First-principles data

Hf3TaPd2Sb6 in Fmm2, orthorhombic; r2SCAN meta-GGA; mean distance from Hf to its 9 nearest neighbours 2.972 Å